DFT results

Ti3Mn2N5 (I4/mmm)
functional: DFT-r2SCAN
density: 5.71 g/cm^3
cohesive energy: 5.84 eV/atom
N(E_F): 0.377 per eV per atom

Ni9Sn (P4/mmm)
functional: DFT-r2SCAN
density: 9.46 g/cm^3
energy above the lowest-energy combination of other phases: 32 meV atom⁻¹
cohesive energy: 4.54 eV/atom
N(E_F): 1.06 per eV per atom

SrCO3 (P-62m)
functional: DFT-r2SCAN
density: 3.85 g/cm^3
energy above the lowest-energy combination of other phases: 390 meV atom⁻¹
cohesive energy: 5.66 eV/atom
experiment: SrCO3 (strontianite, Pnma): density = 3.7 g/cm³ (298 K)

GeWO5 (P212121)
functional: r2SCAN+rVV10
density: 5.35 g/cm^3
energy above the lowest-energy combination of other phases: 116 meV atom⁻¹
cohesive energy: 5.85 eV/atom

MgS (P42/mnm)
functional: DFT-r2SCAN
density: 1.98 g/cm^3
energy above the lowest-energy combination of other phases: 51 meV atom⁻¹
cohesive energy: 3.96 eV/atom
experiment: MgS (Fm-3m): cohesive energy = 3.83 eV per atom (heats of formation); MgS (cubic, Fm-3m): density = 2.68 g/cm³ (theoretical density)

VWCu2 (Ibam)
functional: DFT-r2SCAN
density: 11.46 g/cm^3
energy above the lowest-energy combination of other phases: 26 meV atom⁻¹
cohesive energy: 5.12 eV/atom
N(E_F): 0.43 per eV per atom

AlBN2 (P21)
functional: DFT-r2SCAN
density: 2.92 g/cm^3
energy above the lowest-energy combination of other phases: 57 meV atom⁻¹

W6Zr5B6 (P21/m), without spin polarization
functional: DFT-r2SCAN
density: 11.62 g/cm^3
cohesive energy: 7.18 eV/atom
N(E_F): 0.305 per eV per atom

rutile-type VF2
functional: r2SCAN+U+rVV10
density: 3.98 g/cm^3
experiment: density = 3960 kg/m³ (tetragonal)

Sn3TiO5 (P21/c)
functional: r2SCAN+rVV10
density: 5.68 g/cm^3
energy above the lowest-energy combination of other phases: 54 meV atom⁻¹
cohesive energy: 5.33 eV/atom

ZrO2 (C2/m)
functional: DFT-r2SCAN
density: 4.59 g/cm^3
energy above the lowest-energy combination of other phases: 91 meV atom⁻¹
cohesive energy: 7.44 eV/atom
experiment: ZrO2 (monoclinic, P21/c): cohesive energy = 7.562 eV per atom (0 K); ZrO2 (phase not stated): density = 6.1 g/cm³ (ceramic, approximate value)

Ge2VN4 (P63/mmc)
functional: DFT-r2SCAN
density: 5.33 g/cm^3
energy above the lowest-energy combination of other phases: 110 meV atom⁻¹
cohesive energy: 4.90 eV/atom
N(E_F): 0.02 per eV per atom

CuSn3As5 (P1)
functional: r2SCAN+rVV10
density: 5.68 g/cm^3
energy above the lowest-energy combination of other phases: 30 meV atom⁻¹
cohesive energy: 3.37 eV/atom
N(E_F): 0.04 per eV per atom

AlGa2Fe (P42/mnm)
functional: DFT-r2SCAN
density: 5.98 g/cm^3
cohesive energy: 3.60 eV/atom

CoMgN (Pnma)
functional: DFT-PBEsol
density: 5.13 g/cm^3
energy above the lowest-energy combination of other phases: 192 meV atom⁻¹
N(E_F): 0.27 per eV per atom

VNb2O7 (C2)
functional: r2SCAN+U+rVV10
density: 4.40 g/cm^3
energy above the lowest-energy combination of other phases: 28 meV atom⁻¹